Simulation summary

crystal, symmetry, case, method, remark, result
AuCu₃Sn₄, P2/m, P = 4.5 GPa, PET-OMAD-S (machine-learned potential), -, mean atomic volume 18.4 A^3/atom
Al₂InN₃, P3̄m1, +1% equibiaxial strain in (0001), GGA-PBE, -, mean atomic volume 10.1 A^3/atom
LiInW₂O₈, P2, -, PET-OMAD-S+D3(BJ) (machine-learned potential), -, wavenumber of the lowest-lying optical phonon at the Brillouin zone centre (negative if imaginary) 84.70 cm-1
LiNbO3-type MgSnO₃, -, -2% uniaxial deformation along [0001], GGA-PBEsol, without LO-TO splitting, maximum zone-center phonon frequency (no LO-TO splitting) 675 cm-1
Sn₃Pb₂Si, Cm, -, LAK, -, mean atomic volume 37.0 A^3/atom
BiScO₃, R3m, -, GW (G₀W₀@PBEsol), -, calculated band gap 3.84 eV
tetragonal ZrO₂, -, +1% uniaxial deformation along [110], GGA-PBE, -, wavenumber of the lowest-lying optical phonon at the Brillouin zone centre (negative if imaginary) 61.02 cm-1
Ti₄MoN₅, C2/m, -1% equibiaxial strain in (001), GGA-PBE, -, density of states N(E) averaged over approximately EF ± 0.2 eV 0.373 states/eV per atom